Cl5 Cs1 Ni1 Rb1 (Imm2)
functional: PBEsol+SOC
remark: doubtful: it includes the strain energy of another functional's geometry
energy of mixing from Cs2NiCl5 and Rb2NiCl5 in the I4mm structure: 3.261 meV/atom

Ca1 P2 Ru2 (I4/mmm), neutral carbon in an interstitial position, 25 atoms/cell
functional: SOGGA
density of states within about 0.4 eV of the Fermi level: 0.349 states/eV per atom

V5RhPt4 (P4/mmm), (110) surface, 7.6 Å film
functional: HSE06
density of states within about 0.2 eV of the Fermi level: 0.846 states/eV per atom

Np2NSb (R-3m), (11-20) surface, 10.0 Å film
functional: PBEsol
mean distance to the nearest neighbour: 2.500 Å
distance between the film's outermost nuclei: 8.276 Å
shortest distance between two atoms: 2.217 Å

(001) In1 Pd1 surface (P213), 7.8-Å-thick slab
functional: r²SCAN+D3(BJ)-ATM
work function: 4.39 eV

wurtz-stannite Cu2HgSiS4, substitutional tellurium impurity at the mercury site, 1/4 substitution
functional: PBEsol
remark: doubtful: the moment doesn't fit the electron count, so bands are partly filled on this k-mesh
net spin moment of the cell: 1.614 μB
largest spin moment on one atom: 0.362 μB

(11-20) Hf3 O1 surface (P6322), 11.0-Å-thick slab
functional: r2SCAN
surface energy: 2.60 J/m²

Mn3 Rh1 Te8 (R-3m)
functional: r2SCAN
density of states within about 0.4 eV of the Fermi level: 0.395 states/eV per atom
spin polarisation near the Fermi level: 40.71 %
largest spin moment on one atom: 3.616 μB

2H-tantalum(IV) sulfide, substitutional chlorine impurity at the sulfur site, 1/16 substitution
functional: SCAN+rVV10
remark: doubtful: the cells may differ in a second way, such as a distortion that only some of them made, so their differences needn't come from the stated change
substitution energy: -0.82 eV

Mg4 Rb1 Sb3 (R-3m), neutral native rubidium interstitial, pure-element reservoirs, 32-atom supercell
functional: PBEsol
defect formation energy: 1.38 eV

(100) Cr1 Mo1 W1 surface (P4/nmm), 4.6-Å-thick slab
functional: HSE06
work function: 3.89 eV

Rh1 S3 Sb1, substitutional tin impurity at the rhodium site in a sheet, 1/8 substitution
functional: PBEsol
calculated gap between filled and empty levels: 0.000 eV

Al3 As1 In3 P5 (P1), neutral arsenic-on-indium antisite (site 1 of 3), pure-element reservoirs, 24-atom supercell
functional: r²SCAN+rVV10
defect formation energy: 2.25 eV

TiIr2 (Cmmm), (010) surface, 5.9 Å film
functional: optB88-vdW
density of states within about 0.2 eV of the Fermi level: 1.064 states/eV per atom

stannite-type Cu2HgSiTe4, substitutional antimony impurity at the tellurium site, 1/16 substitution
functional: r2SCAN
substitution energy: 0.75 eV

As1 Bi3 Mg4 Rb4 (I4mm)
functional: HSE06
volume: 34.4 Å³ per atom